Crystal	Case	Functional	Remark	Hafnium 4f7/2 ionisation energy referred to the adsorbate-free surface's vacuum level after calibration against a single measured line [eV]
α-cristobalite SiO2(101) with 4.9 Q³ silanols/nm²	Hf atom (in C9H24HfN3; bonded to 3 N, and to 2 O of the surface) of the adsorbed product of the step O-H* + Hf(NEtMe)4 → O-Hf(NEtMe)3* + HNEtMe, adsorbate coverage of 0.61 per nm²	PBEsol ΔSCF on r2SCAN+rVV10 geometries	its lab check passed, but had no case like this; its calibration, in a metal, may not carry over; the product may have lower forms; less sure for a transition metal in a compound	20.60
surface-hydroxylated m-HfO2(-111) (2.3 OH_t and 2.3 OH_br per nm²)	surface Hf atom (bonded to 6 O, and to Xe of the adsorbate; 1.9 Å below the adsorbate-free surface's top heavy atom) beside reacted XeF2 (split into Xe (on Hf) and 2 × F (on Hf)), adsorbate coverage of 0.76 per nm²	PBEsol ΔSCF on r2SCAN+rVV10 geometries	its lab check passed, but had no case like this; its calibration, in a metal, may not carry over; other products may be lower; less sure for a transition metal in a compound	21.04
a-Si3N4 with 4.3 NH2/nm² and 4.3 NH/nm²	Hf atom (bonded to 4 I, and to 2 N of the surface) of intact adsorbed HfI4, adsorbate coverage of 0.86 per nm²	PBEsol ΔSCF on r2SCAN+rVV10 geometries	its lab check passed, but had no case like this; one small patch, and a learned potential made the glass; the surface is metastable, as it has a lower form; its calibration, in a metal, may not carry over; at best metastable, as a reacted form is lower; less sure, as electrons probably drifted into a level that the hole pulls down; less sure for a transition metal in a compound	20.52